When the (010) surface of magnesium germanium nitride (P21/c) (film thickness 9.8 Å) is calculated with PET-OMat-S+D3(BJ) (machine-learned potential), the surface energy is 1.7 J/m². When Ru4Cu3O12 (ruthenium copper oxide) (Im-3) is calculated with GGA-PBEsol, the density of states within about 0.4 eV of the Fermi level is 0.709 states/eV per atom. We ran GGA-PBEsol on the (10-10) surface of TaIrRh intermetallic (P63/mmc) (film thickness 11.4 Å) and found that its calculated band gap is 0.0 eV. When neutral antisite K on the Rb sublattice in Rb2KNbO4 (rubidium potassium niobium oxide) (I-42m) (relative to the pure elements, supercell of 40 atoms) is calculated with optB88-vdW (remark: doubtful: it includes the strain energy of another functional's geometry), the formation energy is -0.1 eV. When the (010) surface of Bi2Sr2O2Te3 (C2/m) (film thickness 8.5 Å) is calculated with r²SCAN, the surface energy is 0.5 J/m². We ran r²SCAN+D3(BJ) on ScZrGa4 (F-43m) and found that its density of states within about 0.4 eV of the Fermi level is 0.378 states/eV per atom. We ran r²SCAN0 on Zn5SSe2Te2 (Cm) and found that its calculated widest gap near the Fermi level is 2.945 eV and its calculated gap between filled and empty levels is 2.945 eV. When Hf4S7Se (Cm) is calculated with r²SCAN+D3(BJ), the lattice constant a is 13.45 Å, the lattice constant b is 3.645 Å, the lattice constant c is 12.62 Å, the density is 6.186 g/cm³, the mean distance to the nearest neighbour is 2.546 Å and the β of the conventional cell is 118.0 °. We ran SevenNet-0 (machine-learned potential) on a neutral Al vacancy (next to 4 As) in Al3PAs2 (I-4m2) (30-atom cell, from the pure elements) and found that its formation energy is 2.4 eV. When Zn6SeTe5 (Pm) is calculated with evGW0@r²SCAN, the calculated widest gap near the Fermi level is 2.027 eV and the calculated gap between filled and empty levels is 2.027 eV. When the (010) surface of Ba2CaIn2Sb4 (barium calcium indium antimonide) (C2/m) (film thickness 10.2 Å) is calculated with GGA-PBEsol, the work function is 3.7 eV. When Y2C3N6 (C2/m) is calculated with SevenNet-0 (machine-learned potential), the formation energy is -0.9 eV per atom.